First-principles data

[r2SCAN+rVV10//rev-vdW-DF2] SiH2Cl/NiSi(111) adsorption system (Ni/Si-terminated, 7.8 Ni/nm² preadsorbed), 1.16 nm² cell (remark: the same calculation in rev-vdW-DF2 missed its lab check on clean surfaces; an adsorbed state may be short-lived): formation energy referenced to gas-phase SiH4, HCl and H2 = -2.95 eV, coverage-induced change in adsorption energy from the clean surface (positive if weaker) = -1.06 eV
[optB88-vdW//rev-vdW-DF2] adsorbed COH on the silicon-terminated (210) surface of HfSi (indexed with b < c < a) (remark: the same calculation in rev-vdW-DF2 missed its lab check): formation energy referenced to gas-phase CH4, H2O and H2 = 1.79 eV
[DFT-HSE06] interstitial O in amorphous In-Ga-Zn oxide (In:Ga:Zn = 2:1:3), at a site where it rests at charge 0 as a peroxide ion, with O bonded to Zn at 1.95 Å, Zn at 2.13 Å, In at 2.24 Å, and O bonded to Zn at 2.02 Å, Ga at 2.16 Å, Zn at 2.47 Å, Fermi level at the conduction band minimum, against ½O2 (remark: a learned potential made the glass; not checked against measurements, and a related check on crystals missed; one site in one model): E_f (q = -2) = -0.82 eV
[DFT-r2SCAN] an O vacancy near the interface of HfO2/SiO2 on Si(001), 2.8 Å into the amorphous HfO2 from interface 3, the second interface of SiO2 with HfO2, at a site bonded to 4 Hf, Fermi level at the VBM of Si, against O2 molecules (remark: one site in one model; not checked against measurements): E_f (q = 0) = 6.50 eV
[DFT-HSE06] interstitial H near the interface of SiO2 on GaN(1-100), 3.3 Å into the amorphous SiO2 from interface 1, bonded to 1 O at charge +1, bonded to 1 Si at charge -1, Fermi level at the VBM of GaN, against H2 molecules (remark: one site in one model; its depth differs with its charge; not checked against measurements): E_f (q = +1) = -2.31 eV
[DFT-r2SCAN] C on Si's site near the interface of nitrided SiO2 on the polar faces of 4H-SiC, 0.7 Å into the 4H-SiC from interface 1, the Si face, (0001), of 4H-SiC against nitrided SiO2, at a site bonded to 3 C + 1 N, Fermi level at the VBM of 4H-SiC, against graphite and Si (remark: one site in one model; not checked against measurements): E_f (q = +1) = 4.73 eV, E_f (q = 0) = 4.83 eV, E_f (q = -1) = 7.29 eV, E_f (q = -2) = 10.05 eV
[HSE06+D3(BJ)] O interstitial near the amorphous HfO2/monolayer WS2 interface, 0.1 Å into the monolayer WS2 from interface 1, bonded to 1 S at charge 0, bonded to 1 H + 1 Hf at charge -2, Fermi level at the VBM of monolayer WS2, against O2 molecules (remark: one site in one model; the defect moves or rebonds away from this site; not checked against measurements): E_f (q = -2) = 1.43 eV
[HSE06 (relaxed in HSE06)] interstitial O in amorphous In-Ga oxide (In:Ga = 1:5), at a site where it rests at charge 0 as a peroxide ion, with O bonded to Ga at 2.00 Å, Ga at 2.02 Å, and O bonded to Ga at 1.86 Å, In at 2.52 Å, Fermi level at the conduction band minimum, against ½O2 (remark: a learned potential made the glass; not checked against measurements, and a related check on crystals missed; one site in one model; includes a lasting rearrangement of the glass): E_f (q = -1) = 0.18 eV, E_f (q = -2) = -1.71 eV
[DFT-HSE06] As on Ga's site near the interface of Al2O3 on As-terminated GaAs(001), 2.5 Å into the GaAs from interface 2, the lower As-terminated (001) face of GaAs against Al2O3, at a site bonded to 4 As, Fermi level at the VBM of GaAs, against grey As and α-Ga (remark: one site in one model; a hybrid's energy for a metal is a doubtful reference; not checked against measurements): E_f (q = +2) = 1.42 eV, E_f (q = +1) = 1.54 eV, E_f (q = 0) = 1.66 eV
[DFT-HSE06] a Si vacancy near the interface of Hf0.5Zr0.5O2/SiO2 on Si(001), 7.2 Å into the Si from interface 1, the upper (001) face of Si against SiO2, at a site bonded to 4 Si, Fermi level at the VBM of Si, against Si (remark: one site in one model; the defect moves or rebonds away from this site; not checked against measurements): E_f (q = -1) = 4.73 eV
[DFT-r2SCAN] substitutional Si on an Hf site near the amorphous HfO2/amorphous In3GaZn2O8 interface, 1.5 Å into the amorphous HfO2 from interface 1, at a site bonded to 6 O, Fermi level at the VBM of amorphous In3GaZn2O8, against Si and hcp Hf (remark: one site in one model; not checked against measurements): E_f (q = 0) = 3.91 eV
[rev-vdW-DF2] Rh(CH2CHCHCH2)Cp adsorbed on Rh(111) precovered with 5.7 NH per nm², 1.57 nm² cell (remark: this method missed its lab check on clean surfaces): formation energy (against Rh(CH2CHCHCH2)Cp(g)) = -1.03 eV, coverage-induced change in adsorption energy from the clean surface (positive if weaker) = 1.80 eV
[optB88-vdW//rev-vdW-DF2] Cu(C2H4) adsorbed on Al/Cu-terminated θ-CuAl2(101) (remark: the same calculation in rev-vdW-DF2 missed its lab check): formation energy with Cu(s), CH4(g) and H2(g) as reference states = 1.79 eV
[DFT-HSE06] Si monovacancy near the interface between HfO2 and Si(001), 3.0 Å into the Si from interface 2, the lower (001) face of Si against HfO2, at a site bonded to 4 Si, Fermi level at the VBM of Si, against Si (remark: one site in one model; a nearby site is lower; a lower state of another sort isn't counted; not converged with the cell's size; not checked against measurements): E_f (q = +1) = 3.43 eV
[rev-vdW-DF2] CHNH on Al/Ru-terminated RuAl(110) (remark: this method missed its lab check): formation energy referenced to gas-phase CH4, NH3 and H2 = 0.60 eV
[DFT-r2SCAN] interstitial H near the interface of pseudomorphic Si on Si0.75Ge0.25(001), 6.8 Å into the Si from interface 1, bonded to 2 Si at charge +1, bonded to 1 Si at charge -1, Fermi level at the VBM of Si0.75Ge0.25, against H2 molecules (remark: one site in one model; not checked against measurements): E_f (q = 0) = 1.63 eV, E_f (q = -1) = 1.96 eV
[rev-vdW-DF2] atomic N adsorbed on Mo(110) precovered with 1.1 PhMe per nm², 1.75 nm² cell (remark: this method missed its lab check on clean surfaces): formation energy ΔEf with respect to gaseous NH3 and H2 = -1.00 eV
[DFT-HSE06] N on O's site near the interface of amorphous Al2O3 on amorphous InGaZn4O7, 0.0 Å into the amorphous Al2O3 from interface 1, at a site bonded to 2 Al + 2 Zn, Fermi level at the VBM of amorphous InGaZn4O7, against N2 molecules and O2 molecules (remark: one site in one model; not checked against measurements): E_f (q = 0) = 5.09 eV, E_f (q = -1) = 6.48 eV
[HISS] extra O atom at an interstitial site near the amorphous HfO2/amorphous InGa3Zn2O8 interface, 0.2 Å into the amorphous InGa3Zn2O8 from interface 1, bonded to 1 Hf + 1 O + 1 Zn at charge 0, bonded to 1 Hf + 1 In + 1 Zn at charge -2, Fermi level at the VBM of amorphous InGa3Zn2O8, against O2 molecules (remark: one site in one model; includes a wider rearrangement of the stack; the defect moves or rebonds away from this site; not converged with the cell's size; its depth differs with its charge; not checked against measurements): E_f (q = -2) = 5.95 eV
[r2SCAN+rVV10//rev-vdW-DF2] Co(CO)2* on Al/Co-terminated CoAl(110) precovered with 5.5 AlCl/nm², 0.91 nm² cell (remark: the same calculation in rev-vdW-DF2 missed its lab check on clean surfaces; the layer rearranges into a higher form than its reference, and a lower one may exist; the slab's lower magnetic state isn't used): formation energy w.r.t. Co(s) + CH4(g) + H2O(g) + H2(g) = 2.67 eV
[rev-vdW-DF2] CH3C(CH2)NCCHN on Co/Si-terminated CoSi2(110) (remark: this method missed its lab check): formation energy referenced to gas-phase CH4, NH3 and H2 = 5.45 eV
[rev-vdW-DF2] Ni(CH3N(CH3)CH2C(CH3)O)(dmap) adsorbed on Al/Ni-terminated NiAl(110) precovered with 4.9 Al(CH3) per nm², 1.64 nm² cell, dmap: 1-dimethylamino-2-propoxide (remark: this method missed its lab check on clean surfaces; close to its periodic image, so may depend on the cell's size): energy of formation from Ni(s), CH4(g), H2O(g), NH3(g) and H2(g) = 9.31 eV, coverage-induced change in adsorption energy from the clean surface (positive if weaker) = 1.81 eV
[DFT-HSE06] extra Ga atom at an interstitial site near the amorphous HfO2/amorphous InGaZn4O7 interface, 4.0 Å into the amorphous InGaZn4O7 from interface 2, bonded to 5 O at charge +3, Fermi level at the VBM of amorphous InGaZn4O7, against α-Ga (remark: one site in one model; includes a wider rearrangement of the stack; not converged with the cell's size; a hybrid's energy for a metal is a doubtful reference; not checked against measurements): E_f (q = +3) = -8.66 eV
[DFT-r2SCAN] O monovacancy near the interface of ZnO(11-20) capped with amorphous Al2O3, 0.5 Å into the amorphous Al2O3 from interface 1, at a site bonded to 2 Al + 1 Zn, Fermi level at the VBM of ZnO, against O2 molecules (remark: one site in one model; not checked against measurements): E_f (q = 0) = 5.97 eV